Calculated properties

RPBE//rev-vdW-DF2 predicts that the elementary step *SiCl₂CH₃ → *SiClCH₃ + *Cl on the Ni/Si-terminated (010) facet of NiSi in the cell setting with b < a < c (remark: not checked against measurements) has an energy change of the surface reaction, each species adsorbed on its own of -0.56 eV.
r2SCAN + Landauer transport gives Co substituting for Sc at the Σ11 (113)[1-10] symmetric tilt grain boundary in L12 Al3Sc (0.9 solute atoms per nm²) (remark: this method missed its lab check on pure metals' clean boundaries; the functionals differ widely on the added resistance; what a magnetic solute adds depends strongly on the functional; the functionals differ on the solute's moment; may not be converged) an increase in resistance-area product over the clean boundary of -0.14 fΩ m², a Sharvin-corrected specific resistance of 1.60 fΩ m², an average electron reflection coefficient of 47.8 % and a specific Landauer conductance (per unit area) of 0.2985 ×10¹⁵ S/m².
HSE06 on r2SCAN geometries predicts that an O atom (bonded to 1 In, 1 Ga and 1 Zn; to 1 In, 2 Ga and 1 Zn without the defect; 1.59 Å from the defect) at an O vacancy (charge +2; the missing O was bonded to 1 In, 2 Ga and 1 Zn; nearest metals In at 2.1 Å, Zn at 2.3 Å, Ga at 2.4 Å, Ga at 2.4 Å and In at 2.8 Å) in amorphous In-Ga-Zn-O (In:Ga:Zn = 1:3:2) (remark: such values missed their lab check; a learned potential made the glass) has a ¹⁷O QCC (C_Q) of 4.81 MHz.
HSE06 hybrid DFT predicts that C on O's site next to Mg on Al's site in alpha-Al2O3 (R-3c) (in its lowest form at each charge) (remark: the supercell may bias an open shell's anisotropy; not checked against measurements) has a (0/-1) charge transition level above the VBM at -1.5% hydrostatic volume change of 3.398 eV, a (0/-1) charge transition level above the VBM at +1.5% hydrostatic volume change of 3.368 eV, a Fermi level above EV at which the stable charge state changes between 0 and -1, with +2% biaxial strain in the (001) plane of 3.343 eV, a CTL (0/-1) from the valence band edge at -1% strain, [100] uniaxial loading, most favourable orientation of 3.352 eV and a CTL (0/-1) from the valence band edge at +1% strain, [100] uniaxial loading, most favourable orientation of 3.391 eV.
PBE0-D3(BJ)/SMD//B3LYP-D4 gives the aqueous cleavage of the Sn-O bond of Sn(OH)3-OIn(OH)2(H2O) (a cluster model of an oxide of In, Ga, Zn or Sn, such as IGZO or ITO) by F⁻ (extra explicit waters: 3, etchant: 1 M, path: new group binds to the metal first) (remark: this method missed its lab check; the change with temperature is unreliable; the metal has fewer neighbors than in many solids, so may react far more easily than its film; the metal may hold too few waters; ωB97M-V's barriers on metals are below measured ones; forms with a further bridge, which can be much lower, were left out) a log10 of the pseudo-first-order Eyring rate constant per bond in s⁻¹ at 80 °C and 1 mol/L etchant of 6.0.
PBEsol (partly with r2SCAN force constants) + T-matrix and Boltzmann transport predicts that a C substitutional on O (C_O) in monoclinic ZrO₂ (P2₁/c, No. 14) (O site with CN = 3, q = -2, defect conc. 1E20/cm3, T = 300 K, relaxation-time approx., excl. free-carrier scattering) (remark: the same calculation in r2SCAN missed its lab check on dopants that give free carriers; the defect's scattering is probably a little low; the host's anharmonic force constants fit less well than usual) has a frequency below which phonons carry 50% of the heat of 2.7 THz and a phonon mean-free-path threshold below which 50% of heat conduction occurs of 25 nm.
HSE06 on r2SCAN geometries predicts that a Ga atom (bonded to 4 O; 3.12 Å from the defect) at an O vacancy holding two H (charge 0; as two H on metals; the missing O was bonded to 1 Ga and 3 Zn; nearest metals Ga at 1.7 Å, Zn at 2.2 Å, Zn at 2.4 Å, Zn at 2.5 Å and Zn at 3.3 Å) in gallium zinc oxide (amorphous, 1 Ga per 2 Zn) (remark: such values missed their lab check; a learned potential made the glass; includes a lasting rearrangement of the glass) has a ⁷¹Ga C_Q of -12.4 MHz.
r2SCAN+rVV10//rev-vdW-DF2 gives Si₂H₆* → 2 SiH₃* on Cl-precovered, Si-terminated TaSi₂(101̄2) (9.2 Cl nm⁻²) (supercell area of 1.53 nm²) (remark: the same calculation in rev-vdW-DF2 missed its lab check on clean surfaces' barriers; the surface itself rearranges; the layer rearranges into a higher form than its reference, and a lower one may exist; the layer has a lower arrangement that the search missed; counts from the reactant's rearranged layer; the top may be too high, as its layer is in a higher form than the reactant's; may include a further rebuilding of the surface; the layer is metastable; only an estimate, as no saddle converged) a reverse activation energy relative to the separately adsorbed products of 1.51 eV.